Calculated properties

a shorted capacitor of wurtzite Al0.75Y0.25N (0001) between Si-ended NiSi2(111) electrodes, 8 cation planes thick, ordered alloy with zigzag chains of the rarer cation, fluorite-type NiSi2 strained to fit the film, abrupt single-domain model; r²SCAN+rVV10 (remark: not checked against measurements); min. principal electrode strain for lattice matching to the film (tensile > 0) -2.2 %; higher principal misfit strain in the electrode fitted to the film (+ tensile, − compressive) 1.6 %
parallel-plate capacitor of wurtzite-type GaN(0001) with both Al(111) plates grounded, 8 cation planes thick, fcc Al strained to fit the film, single domain; r²SCAN+rVV10 (remark: not checked against measurements); min. principal electrode strain for lattice matching to the film (tensile > 0) -2.2 %; higher principal misfit strain in the electrode fitted to the film (+ tensile, − compressive) -2.2 %
RuAl(110)/Pca2_1-HfO$_2$(001)/RuAl(110) heterostructure under short-circuit boundary conditions, 8 cation planes thick, CsCl-type RuAl strained to fit the film, abrupt single-domain model, polarization counted from cubic fluorite; r²SCAN+rVV10 (remark: not checked against measurements); min. principal electrode strain for lattice matching to the film (tensile > 0) 1.1 %; higher principal misfit strain in the electrode fitted to the film (+ tensile, − compressive) 3.0 %
wurtzite AlN(0001) thin film sandwiched between WSi$_2$(110) electrodes under short-circuit conditions, 8 cation planes thick, tetragonal WSi2 strained to fit the film, abrupt single-domain model; r²SCAN+rVV10 (remark: not checked against measurements); min. principal electrode strain for lattice matching to the film (tensile > 0) 2.6 %; higher principal misfit strain in the electrode fitted to the film (+ tensile, − compressive) 3.4 %
PbTiO$_3$(001) thin-film capacitor (polar tetragonal P4mm phase) with Ir-terminated IrAl(001) electrodes at zero bias (short circuit), 16 cation planes thick, ending in TiO2 below and PbO above, CsCl-type IrAl strained to fit the film, abrupt single-domain model; r²SCAN+rVV10 (remark: not checked against measurements); min. principal electrode strain for lattice matching to the film (tensile > 0) -8.3 %; higher principal misfit strain in the electrode fitted to the film (+ tensile, − compressive) -8.3 %
CoAl(110)/Pca2_1-ZrO$_2$(001)/CoAl(110) heterostructure under short-circuit boundary conditions, 8 cation planes thick, CsCl-type CoAl strained to fit the film, abrupt single-domain model, polarization counted from cubic fluorite; r²SCAN+rVV10 (remark: not checked against measurements); min. principal electrode strain for lattice matching to the film (tensile > 0) -6.5 %; higher principal misfit strain in the electrode fitted to the film (+ tensile, − compressive) -4.7 %
short-circuited V(001)/PbTiO$_3$(001)/V(001) capacitor with a tetragonal P4mm film, 17 cation planes thick, ending in PbO, bcc V strained to fit the film, abrupt single-domain model; r²SCAN+rVV10 (remark: not checked against measurements); min. principal electrode strain for lattice matching to the film (tensile > 0) -7.9 %; higher principal misfit strain in the electrode fitted to the film (+ tensile, − compressive) -7.9 %
parallel-plate capacitor of wurtzite-type AlN(0001) with both Ni(111) plates grounded, 8 cation planes thick, fcc Ni strained to fit the film, abrupt single-domain model; r²SCAN+rVV10 (remark: not checked against measurements); min. principal electrode strain for lattice matching to the film (tensile > 0) -4.4 %; higher principal misfit strain in the electrode fitted to the film (+ tensile, − compressive) -4.4 %
hexagonal wurtzite Al$_{0.67}$Sc$_{0.33}$N(0001) slab between the Ti-terminated (111) surfaces of two TiN electrodes shorted together, 8 cation planes thick, ordered alloy with zigzag chains of the rarer cation, at -2% biaxial strain, rock-salt TiN strained to fit the film, abrupt single-domain model; r²SCAN+rVV10 (remark: not checked against measurements); min. principal electrode strain for lattice matching to the film (tensile > 0) -7.5 %; higher principal misfit strain in the electrode fitted to the film (+ tensile, − compressive) -7.0 %
BaTiO$_3$(001) thin-film capacitor (polar tetragonal P4mm phase) with Co-terminated CoAl(001) electrodes at zero bias (short circuit), 16 cation planes thick, ending in TiO2 below and BaO above, CsCl-type CoAl strained to fit the film, abrupt single-domain model; r²SCAN+rVV10 (remark: not checked against measurements); min. principal electrode strain for lattice matching to the film (tensile > 0) -0.5 %; higher principal misfit strain in the electrode fitted to the film (+ tensile, − compressive) -0.5 %
wurtzite AlN(0001) sandwiched between short-circuited N-terminated MoN(0001) electrodes, 8 cation planes thick, NiAs-type MoN strained to fit the film, abrupt single-domain model; r²SCAN+rVV10 (remark: not checked against measurements); min. principal electrode strain for lattice matching to the film (tensile > 0) -4.1 %; higher principal misfit strain in the electrode fitted to the film (+ tensile, − compressive) -4.1 %
hexagonal wurtzite Al$_{0.67}$Sc$_{0.33}$N(0001) slab between the V-terminated (111) surfaces of two VN electrodes shorted together, 8 cation planes thick, ordered alloy with zigzag chains of the rarer cation, rock-salt VN strained to fit the film, abrupt single-domain model; r²SCAN+rVV10 (remark: not checked against measurements); min. principal electrode strain for lattice matching to the film (tensile > 0) -2.7 %; higher principal misfit strain in the electrode fitted to the film (+ tensile, − compressive) -2.3 %